When interstitial Mn in 2H-WS2 (space group P63/mmc) is calculated with r2SCAN+rVV10, the nearest-neighbour distance d<sub>NN</sub> of Mn (neighbour: S), charge +1 is 2.44 angstrom and the nearest-neighbour distance d<sub>NN</sub> of Mn (neighbour: S), charge 0 is 2.17 angstrom.